Formula	Space group	Case	Method	Remark	Result
Rb4AlIn5	I4mm	-	HSE06	-	E_f -0.12 eV atom⁻¹
WAs2	C2/m	neutral Au at an interstitial site, supercell of 36 atoms, under tungsten-rich conditions	optB86b-vdW	doubtful: it includes the strain energy of another functional's geometry	defect formation energy 4.86 eV
Hf3Ti2Se9Te	P3m1	Nb substitutional on Hf (site 1 of 3), 1 out of 9	rVV10	-	DOS near E_F (about ±0.4 eV) 0.348 states/eV per atom
Cu2Al3	P-3m1	-	PBEsol+D3(BJ)	-	DOS near E_F (about ±0.4 eV) 0.269 states/eV per atom
Fe2Ni3Al3	Amm2	-	r2SCAN	doubtful	bulk modulus 170 GPa
MnFe2Ni2	R-3m	-	PBEsol+DMFT	-	largest paramagnetic-state d-shell local moment at long times 3.328 μ_B; max. d-shell μ_inst 3.546 μ_B
DyOs2Si2	I4/mmm	Fe substitutional on Os, dopant: Fe, 25%	HSE06	-	DOS near E_F (about ±0.4 eV) 0.340 states/eV per atom; spin polarization ratio near the Fermi energy 4.45 %; total spin magnetic moment of the cell 11.85 μ_B; largest single-site spin moment (m_max) 5.039 μ_B
Ba8Bi5Se	I-4	neutral Bi vacancy defect (site 1 of 2), 28 atoms per supercell	N12	-	DOS near E_F (about ±0.4 eV) 0.162 states/eV per atom
TiSn3S6Se2	C2	neutral antisite S on the Sn sublattice (next to 4 S and 2 Se), 24 atoms per supercell	r2SCAN+rVV10	-	calculated widest gap in the density of states around E_F 0.583 eV; calculated electronic gap between occupied and empty levels 0.583 eV
ZrSn3S5Se3	P3m1	N substitutional on S (site 3 of 5), 1 out of 15	LDA	-	calculated widest gap in the density of states around E_F 0.298 eV; calculated electronic gap between occupied and empty levels 0.000 eV
Ca2PdZn4Si3	P-4m2	Ga substituting for Zn (site 3 of 3), 1 in 12	r2SCAN	-	ΔE_sub -0.28 eV
BaNb4O6	P4/mmm	Ca substitutional on Ba, 1 out of 4	r2SCAN	-	a 4.187 Å; c-axis lattice parameter 8.181 Å; mean distance between the dopant and its 12 nearest neighbours 2.903 Å; ΔV_atom/V_atom -0.690 %
LaRuIrP2	P4/nmm	(100) surface, 6.3 Å film	PBEsol	-	WF 3.88 eV
Ta5MoN6	P31m	neutral Ta vacancy defect (6-fold site), 36 atoms per supercell	r2SCAN	-	DOS near E_F (about ±0.4 eV) 0.170 states/eV per atom
Ti3Ir2In3	P-62m	(10-10) surface plane, d_slab = 6.3 Å	r2SCAN	-	average nearest-neighbor distance ⟨d_NN⟩ 2.605 Å; height difference between the highest and lowest nuclei in the film 5.081 Å; shortest interatomic distance 2.482 Å
MnBi2S4	I41/amd	Cd substitutional on Bi, 1 out of 8	DD-r2SCANH	doubtful	total spin magnetic moment of the cell 0.500 μ_B; largest single-site spin moment (m_max) 4.305 μ_B